DFT results

Task: estimate the DD-PBE0 result for interstitial H in amorphous In-W oxide (In:W = 14:1) (Fermi level at the conduction band minimum, against ½H2) (remark: a learned potential made the glass; the activation energy is too high, to judge by measurements on In-Ga-Zn oxides).
Answer: spread (σ) between samples of the lowest formation energy plus long-range migration barrier, charge +1 0.10 eV

Task: estimate the r²SCAN+rVV10 result for the band of the bend of OH bonded to Ga and Hf (the lower in wavenumber of 2 such; one mode per cell) at the reacting site after the step O-H* + GaEt3 → O-GaEt2* + C2H6 on hydroxyl-terminated monoclinic HfO2(-111) with 2.3 terminal and 2.3 bridged OH per nm² (cell area 1.3 nm²) (remark: not checked against measurements; the product may have lower forms).
Answer: IR intensity per cell from the dynamic dipole normal to the surface 4.1 km/mol

Q: What does HISS give for Cd_Ga-V_Ga in wurtzite GaN (total magnetic moment 3 μB for q = -1 and 2 μB for q = -2) (remark: the spin is unsure; the pair isn't bound at some charges; such values missed their lab check)?
A: The E_rel (q = -1, from the q = -2 geometry) is 0.69 eV, the S (q = -1, from the q = -2 geometry) is 16, the effective vibrational quantum ħΩ at charge -1 along the generalized coordinate Q between charge states -1 and -2 is 37 meV, the E_rel (q = -2, from the q = -1 geometry) is 0.73 eV, the S (q = -2, from the q = -1 geometry) is 16 and the effective vibrational quantum ħΩ at charge -2 along the generalized coordinate Q between charge states -1 and -2 is 39 meV.

Q: What does DFT-r2SCAN give for a vacancy of Sb next to interstitial H in zinc-blende GaSb (F-43m) (charge 0, Cs symmetry)?
A: The bond length r(H–Ga) at the defect centre (64-site cell, one-point Brillouin-zone sampling) is 1.571 Å and the total spin magnetic moment is 0 Bohr magnetons.

Task: estimate the DFT-HSE06 result for hafnium diffusing interstitially in CaF2 (Fm-3m) (path: the lowest for long-range travel, charge +2) (remark: a rival form or path lies close; not checked against measurements).
Answer: migration volume (positive if pressure raises the barrier) 13.8 Å3

Q: What does DFT-HSE06 give for the point defect Br_O in hafnon (HfO4Si) (atoms exchanged with reservoirs of the pure elements) (remark: not checked against measurements)?
A: The formation energy ΔEf with the Fermi level at the center of the bandgap is 6.95 eV, the lowest-formation-energy charge state at midgap is 1 e, the defect formation energy ΔHD,q (q = +1, EF = EV) is 3.33 eV and the defect formation energy ΔHD,q (q = -1, EF = EV) is 13.27 eV.

Q: What does collision-limit rate theory on r²SCAN-D4//ωB97X-D3(BJ) give for gas-phase ligand exchange between Ga(C2H5)2F and Zn(C2H5)2 to form Ga(C2H5)3 and Zn(C2H5)F (remark: not checked against measurements; no saddle was found, and the real rate may be far lower)?
A: The base-10 logarithm of an upper limit to the limiting high-pressure rate constant k∞ in cm³ molecule⁻¹ s⁻¹ at 100 °C is -12.3, the base-10 logarithm of an upper limit to the limiting high-pressure rate constant k∞ in cm³ molecule⁻¹ s⁻¹ at 200 °C is -11.7, the base-10 logarithm of an upper limit to the limiting high-pressure rate constant k∞ in cm³ molecule⁻¹ s⁻¹ at 300 °C is -11.4 and the base-10 logarithm of an upper limit to the limiting high-pressure rate constant k∞ in cm³ molecule⁻¹ s⁻¹ at 400 °C is -11.2.

Task: estimate the ωB97M-V/SMD//B3LYP-D4 with no outer waters result for [La(C2O4)(OH)(H2O)5](aq) (distorted dodecahedral, singlet, ligand bound by 2 carboxyl O; ligand, in any protonation state: oxalate).
Answer: HOMO energy -9.544 eV, LUMO energy (may be a diffuse state) 0.397 eV, solvation energy ΔE_solv in implicit solvent -472.5 kJ mol⁻¹ and dipole magnitude 36.28 D

Q: What does DD-PBE0 on r²SCAN+rVV10 geometries give for perovskite BaTiO3 with 1 Zn for Ba in 8 formula units (stress-free, space group P4mm) (remark: not checked against measurements)?
A: The calculated band gap is 3.31 eV.

Task: estimate the PBEsol on r²SCAN geometries result for In_W in a-W2C (site average) (remark: not checked against measurements; a learned potential made the glass).
Answer: E_sub with μ_In and μ_W set to the bulk elements 1.92 eV

Q: What does r²SCAN-D4/SMD//B3LYP-D4 give for the HF-containing peracetic acid (aq) oxidation of the Ge-Si bond of GeH3-SiH3 (SiGe cluster model) (1 mol dm⁻³ preassociated etchant, 3 further water molecules treated explicitly, oxidation in one elementary step) (remark: this method missed its lab check; the change with temperature is unreliable; ωB97M-V's barriers for Ge and SiGe are far above those from measured etch rates)?
A: The per-bond log10 TST rate (rate in s⁻¹) for 1 M preassociated etchant at T = 80 °C is 0.4.

Q: What does PBEsol + Kubo-Greenwood give for N atoms dispersed at random in the lattice interstices of Co (P6_3/mmc) (12.0 for every 100 sites of the host lattice, starting from ferromagnetic order, stationary atoms, mean over transport directions) (remark: not checked against measurements; functionals differ widely on it)?
A: The spin-resolved residual resistivity for spin aligned with the starting magnetization is 160 μΩ-cm and the spin-down residual resistivity (spin antiparallel to the initial moments) is 150 μΩ-cm.

Q: What does DD-r²SCAN give for Bi on Si's site next to Zn on Si's site in diamond cubic Si (Fd-3m) (in its lowest form at each charge)?
A: The relaxation volume in charge state 0 is 16.5 Å3, the minimum dE_f/dε over defect orientations for biaxial tensile strain in the (001) plane, charge state 0 is -144 meV/%, the (dE_f/dε_∥)_max over orientations, (001) biaxial strain, tension positive, q = 0 is -121 meV/%, the rate of change of the formation energy with uniaxial-stress tensile strain along [110], q = 0, lowest value over orientations is -94 meV/% and the maximum ∂E_form/∂ε over orientations, uniaxial tension along [110] with lateral relaxation, charge state 0 is -36 meV/%.

Task: estimate the DFT-HSE06 result for Cu_Zn-Mg_Zn in B4 OZn (charge +1, spin 1, about C1 symmetry, nucleus: O with 1 Cu at 1.89 Å, 1 Mg at 1.97 Å and 2 Zn at 2.03 to 2.04 Å, 1.89 Å from the atom with the most spin).
Answer: isotropic hyperfine parameter a for ¹⁷O -11.7 MHz, A_dip(¹⁷O) (A∥ = A_iso + 2A_dip) -9.85 MHz, Voronoi spin population of the atom 0.159 electrons, spin-up minus spin-down s occupation in the atom's PAW sphere 0.004 electrons and p-projected spin magnetization within the atom's PAW sphere 0.139 electrons

Task: estimate the rev-vdW-DF2 result for the reaction 2 Ni(PF3)4(g) + 3 Al(C2H5)3(g) → Ni2Al3(s) + 8 PF3(g) + 9 C2H4(g) + 9/2 H2(g) (remark: this method missed its lab check, putting depositions too far uphill).
Answer: ΔE_rxn (electronic) 8.66 eV, reaction free energy at 200 °C with each gas at 1 bar -4.01 eV, reaction free energy at 300 °C with each gas at 1 bar -6.28 eV and reaction free energy at 400 °C with each gas at 1 bar -8.52 eV

Task: estimate the r²SCAN+rVV10 result for the band of the Si-O stretch of OH bonded to Hf and Si (one mode per cell) at the reacting site after the step O-HfBr3* + NH3 → O-HfBr2(NH2)* + HBr (earlier: HfBr4 binds at O-H and loses Br as HBr) on α-cristobalite SiO2(101) with 4.9 single silanols per nm² (1.6 nm² cell) (remark: not checked against measurements; the product may have lower forms).
Answer: IR intensity per cell from the dynamic dipole normal to the surface 53 km/mol

Q: What does optB88-vdW//rev-vdW-DF2 give for the reaction Al(CH3)3* → Al(CH3)2* + CH3* on Al/Cu-terminated θ-CuAl2(101) (remark: the same calculation in rev-vdW-DF2 missed its lab check; it probably has a faster way to split)?
A: The activation barrier relative to the adsorbed reactant is 0.01 eV and the apparent activation energy relative to the gas-phase reactant is -0.89 eV.

Task: estimate the PBEsol ΔSCF on r²SCAN+rVV10 geometries result for a C atom (in C5H7O2; bonded to H and 2 C) of reacted acetylacetone (enol) (split into C5H7O2 (on Al) and H (on O)) on hydroxyl-covered α-Al2O3(1-102) bearing 4.1 bridging and 4.1 terminal OH per nm² (coverage 0.82 × 10¹⁴ cm⁻²) (remark: not checked against measurements; other products may be lower).
Answer: ΔBE(C 1s) vs. C bonded to H and 2 C in Hacac(g) -0.66 eV

Q: What does HSE06 ΔSCF on r²SCAN geometries give for an O atom (neighbours Zn at 1.92 Å (which has 4 O), In at 2.07 Å (4 O), In at 2.12 Å (6 O), Zn at 2.16 Å (3 O); 2.67 Å from the defect) at an O vacancy with one H 2.2 Å away (charge -1; as H on metal; the missing O was bonded to 1 In, 1 Ga and 2 Zn; the metals nearest to the vacant site are Ga at 1.7 Å, Zn at 1.8 Å, Zn at 2.3 Å, In at 2.4 Å and Zn at 2.9 Å) in amorphous InGaZnO4 (cooled at 3 K/ps) (remark: not checked against measurements; a learned potential made the glass; metals trap two of the electrons, and in HSE06 such forms are almost never as stable as charge +1; without the cell's charged background, about 0.2 eV higher per unit of positive charge)?
A: The O 1s binding energy relative to the average for oxygen in the defect-free film is -0.07 eV.

Q: What does r²SCAN+rVV10//rev-vdW-DF2 give for the reaction SiH3Cl* → SiH2Cl* + H* on Ru/Si-terminated CsCl-type RuSi(110) precovered with 2.1 tmm per nm² (0.97 nm² cell, tmm: trimethylenemethane) (remark: the same calculation in rev-vdW-DF2 missed its lab check on clean surfaces' barriers; it may split as it lands)?
A: The activation barrier relative to the adsorbed reactant is 0.38 eV.

Task: estimate the optB88-vdW on rev-vdW-DF2 geometries result for an ordered monolayer of the phosphonic acid C6H6F9O3P (R-PO(OH)2 → RPO3H* + ½ H2, R = 1H,1H,2H,2H-perfluorohexyl) on bare Al(111) (2.9 molecules per nm², 1 per cell) (remark: not checked against measurements; noisy by about 0.05 eV).
Answer: Φ_bare 4.20 eV

Task: estimate the PBEsol ΔSCF on r²SCAN+rVV10 geometries result for a C atom (in a molecule with no bond to the surface; bonded to 3 H and C; one of 2 alike) of intact adsorbed Ru(EtCp)2 on Ru(0001) with 1 ML of H in fcc sites (coverage 0.99 × 10¹⁴ cm⁻²) (remark: its lab check passed, but had no case like this).
Answer: binding energy of the C 1s photoemission line (zero at the Fermi level, calibrated using one measured line) 284.18 eV

Q: What does r²SCAN ΔSCF on r²SCAN+rVV10 geometries give for an N atom (in C4H13HfN2O; bonded to 2 C and Hf; one of 2 alike) of the adsorbed product of the step O-Hf(NMe2)3* + H2O → O-Hf(NMe2)2(OH)* + HNMe2 (earlier: Hf(NMe2)4 binds at O-H and loses NMe2 as HNMe2) on hydroxylated (001) face of monoclinic-phase ZrO2 bearing 7.5 bridging OH groups per square nanometer (coverage 0.93 × 10¹⁴ cm⁻²) (remark: its lab check passed, but had no case like this; the product may have lower forms)?
A: The BE(N 1s) relative to E_vac of the surface prior to adsorption (single-line experimental calibration) is 402.34 eV.

Q: What does optB86b-vdW on r²SCAN geometries give for potassium diffusion by exchange with a vacancy in AlMo3 (Pm-3n) (replacing molybdenum, with a molybdenum-site vacancy as its partner) (remark: the same calculation in r2SCAN missed its lab check)?
A: The activation energy of diffusion at a fixed vacancy concentration is 2.05 eV.